First-principles data

formula  symmetry  system  theory  nearest-neighbor F-Al distance (charge state +1) [Å]  nearest-neighbor F-Al distance (charge state -1) [Å]
rhombohedral lanthanum aluminate  R-3c, no. 167  fluorine at an interstitial site (F<sub>i</sub>)  DD-RSH-CAM  1.92  2.04